{"formula": "trigonal Mo3O (molybdenum oxide)", "sg": "#163", "case": "at p = 3 GPa", "xc": "PBE", "N(E) within ~0.4 eV of E_F [states/eV per atom]": 0.794}
{"formula": "trigonal SnSi2CGe2", "sg": "#156", "case": "ε = -3% along [0001], all other strain components zero", "xc": "r²SCAN", "remark": "doubtful", "N(E) within ~0.4 eV of E_F [states/eV per atom]": 0.083}
{"formula": "orthorhombic TaWMo2S8 (tantalum tungsten molybdenum sulfide)", "sg": "#25", "case": "uniaxial [001] strain of +1.6%", "xc": "rSCAN", "N(E) within ~0.4 eV of E_F [states/eV per atom]": 0.217}
{"formula": "trigonal Bi2Se (bismuth selenide)", "sg": "#164", "xc": "PW91", "remark": "doubtful", "N(E) within ~0.4 eV of E_F [states/eV per atom]": 0.469}
{"formula": "orthorhombic W2MoReS8 (tungsten molybdenum rhenium sulfide)", "sg": "#25", "case": "uniaxial [100] strain of +1.5%", "xc": "optB86b-vdW", "N(E) within ~0.4 eV of E_F [states/eV per atom]": 0.243}
{"formula": "orthorhombic NbW3Se8 (niobium tungsten selenide)", "sg": "#44", "case": "at p = 4 GPa", "xc": "GFN1-xTB (tight binding)", "N(E) within ~0.4 eV of E_F [states/eV per atom]": 0.304}
{"formula": "orthorhombic Ba2LaCu3O7", "case": "+3% (001) biaxial strain", "xc": "PBEsol", "remark": "doubtful", "N(E) within ~0.4 eV of E_F [states/eV per atom]": 0.459}
{"formula": "monoclinic intermetallic Ag2CuSn", "sg": "#6", "case": "uniaxial [010] strain of -1.6%", "xc": "rev-vdW-DF2", "N(E) within ~0.4 eV of E_F [states/eV per atom]": 0.260}
{"formula": "orthorhombic MnB4 (manganese boride)", "sg": "#71", "case": "spins antiparallel between neighbouring (001) planes", "xc": "PBE", "remark": "doubtful", "N(E) within ~0.4 eV of E_F [states/eV per atom]": 0.131}
{"formula": "Sn2SSe3", "sg": "P-6m2", "xc": "r2SCAN+rVV10", "N(E) within ~0.4 eV of E_F [states/eV per atom]": 0.314}
{"formula": "orthorhombic TaNbN2 (tantalum niobium nitride)", "sg": "#38", "xc": "vdW-DF-cx", "N(E) within ~0.4 eV of E_F [states/eV per atom]": 0.093}
{"formula": "cubic intermetallic Ti2Ni", "sg": "#227", "case": "uniaxial [001] strain of +2.4%", "xc": "PBEsol", "N(E) within ~0.4 eV of E_F [states/eV per atom]": 1.467, "E_strained − E_unstrained [meV/atom]": 2.995, "σ (uniaxial, tension positive) [GPa]": 2.619}
{"formula": "monoclinic intermetallic RuIrCu4Al6", "sg": "#10", "xc": "LDA", "N(E) within ~0.4 eV of E_F [states/eV per atom]": 0.353}
{"formula": "cobalt pentlandite (Co9S8)", "case": "-2% (001) biaxial strain", "xc": "r²SCAN", "N(E) within ~0.4 eV of E_F [states/eV per atom]": 0.397, "E_strained − E_unstrained [meV/atom]": 10.15, "mean in-plane stress σ_∥ (positive = tensile) [GPa]": -6.076}
{"formula": "hexagonal Fe7Ge4 (iron germanide)", "sg": "#187", "xc": "r²SCAN", "N(E) within ~0.4 eV of E_F [states/eV per atom]": 0.573, "spin polarisation in the vicinity of the Fermi level [%]": -40.58, "maximum spin magnetic moment on a single atom [μB]": 2.806}
{"formula": "BaSrHg10", "sg": "P6/mmm", "xc": "PBEsol", "N(E) within ~0.4 eV of E_F [states/eV per atom]": 0.422}
{"formula": "cubic RbMo2O6 (rubidium molybdenum oxide)", "sg": "#227", "xc": "PBE", "N(E) within ~0.4 eV of E_F [states/eV per atom]": 0.455, "spin polarisation in the vicinity of the Fermi level [%]": 41.84, "maximum spin magnetic moment on a single atom [μB]": 0.338}
{"formula": "trigonal Sb4NBr", "sg": "#156", "xc": "LDA", "N(E) within ~0.4 eV of E_F [states/eV per atom]": 0.369}
{"formula": "orthorhombic TiNbTa2Si8 (titanium niobium tantalum silicide)", "sg": "#21", "case": "-3.6% (010) biaxial strain", "xc": "PBEsol", "N(E) within ~0.4 eV of E_F [states/eV per atom]": 0.290}
{"formula": "orthorhombic MnTe (manganese telluride)", "sg": "#63", "case": "ε = +2.4% along [010], all other strain components zero", "xc": "rev-vdW-DF2", "N(E) within ~0.4 eV of E_F [states/eV per atom]": 0.693, "maximum spin magnetic moment on a single atom [μB]": 3.519, "measured": "unstrained MnTe (NiAs type, P63/mmc): ordered moment = 5 μB (for Mn)"}
{"formula": "orthorhombic NbZrTi2Si8 (niobium zirconium titanium silicide)", "sg": "#38", "xc": "PW91", "N(E) within ~0.4 eV of E_F [states/eV per atom]": 0.346}
{"formula": "monoclinic TaNbCN", "sg": "#8", "case": "ε = -3.6% along [010], all other strain components zero", "xc": "PBEsol", "N(E) within ~0.4 eV of E_F [states/eV per atom]": 0.368, "E_strained − E_unstrained [meV/atom]": 27.97, "σ (uniaxial, tension positive) [GPa]": -24.00}
{"formula": "hexagonal intermetallic MgMn6Sn6", "sg": "#191", "case": "without spin polarization", "xc": "r²SCAN", "remark": "doubtful", "N(E) within ~0.4 eV of E_F [states/eV per atom]": 1.448}
{"formula": "rhombohedral TiVSi (titanium vanadium silicide)", "sg": "#160", "case": "at p = 6 GPa", "xc": "r²SCAN", "N(E) within ~0.4 eV of E_F [states/eV per atom]": 0.804}
{"formula": "rhombohedral B13N2", "sg": "#166", "case": "at p = 8 GPa", "xc": "PBEsol", "N(E) within ~0.4 eV of E_F [states/eV per atom]": 0.174}
{"formula": "orthorhombic Nb3WS8 (niobium tungsten sulfide)", "sg": "#44", "xc": "SCAN", "remark": "doubtful", "N(E) within ~0.4 eV of E_F [states/eV per atom]": 0.525}
{"formula": "Pt4S3Se5", "sg": "P3m1", "xc": "LDA", "N(E) within ~0.4 eV of E_F [states/eV per atom]": 0.233}
{"formula": "penroseite (NiSe2)", "case": "fixed CuSe2 cell", "xc": "LDA", "N(E) within ~0.4 eV of E_F [states/eV per atom]": 0.668}
{"formula": "monoclinic CoNi3Si8 (cobalt nickel silicide)", "sg": "#12", "case": "uniaxial [010] strain of -1%", "xc": "PBE", "N(E) within ~0.4 eV of E_F [states/eV per atom]": 0.221, "E_strained − E_unstrained [meV/atom]": 0.782, "σ (uniaxial, tension positive) [GPa]": -1.751}
{"formula": "hexagonal intermetallic Au2CuSn3", "sg": "#194", "case": "-1.5% (0001) biaxial strain", "xc": "PBE", "N(E) within ~0.4 eV of E_F [states/eV per atom]": 0.335}
{"formula": "monoclinic Ta6WB7 (tantalum tungsten boride)", "sg": "#12", "case": "fixed Ta6WC7 cell", "xc": "SCAN", "N(E) within ~0.4 eV of E_F [states/eV per atom]": 0.197}
{"formula": "HfZrNb2O8", "sg": "Amm2", "case": "-1% biaxial strain in the (001) plane", "xc": "PBEsol", "remark": "doubtful: the average over energy may be far from the value at the Fermi level itself, and can even change the other way", "N(E) within ~0.4 eV of E_F [states/eV per atom]": 0.581}